Calculated properties

At the r2SCAN meta-GGA level, Mg2Ga5 in I4/mmm (r²SCAN geometry) shows a ⟨vF⟩ of 9.63 ×10⁵ m/s.

At the r2SCAN+SOC level, Rh2Ga9 in P21/c (r²SCAN geometry, b < a < c setting) shows a ⟨vF⟩ of 5.91 ×10⁵ m/s.

At the r2SCAN+SOC level, Zr5ZnSb3 in P63/mcm (r²SCAN geometry) shows a ⟨vF⟩ of 3.55 ×10⁵ m/s.

At the LAK level, InTaS2 in P-6m2 (r2SCAN structure) shows a ⟨vF⟩ of 6.53 ×10⁵ m/s.

According to LAK, Au2InGa2 in P63/mmc (r²SCAN geometry) has a ⟨vF⟩ of 11.1 ×10⁵ m/s.

At the r2SCAN meta-GGA level, CaZn2 in P63/mmc (r2SCAN structure) shows a ⟨vF⟩ of 6.60 ×10⁵ m/s.

At the DFT (PBEsol) level, orthorhombic Ni2Ge (r²SCAN geometry, b < a < c setting) shows a ⟨vF⟩ of 4.10 ×10⁵ m/s.

At the DFT (PBEsol) level, La3RuI3 in P21/m (r²SCAN geometry, b < a < c setting) (remark: without dispersion, so weakly bound layers or chains may lie too far apart; its Fermi surface is small, so slight doping could change this greatly; it has a gap, or nearly one, in some functional, so may be no metal) shows a ⟨vF⟩ of 2.98 ×10⁵ m/s.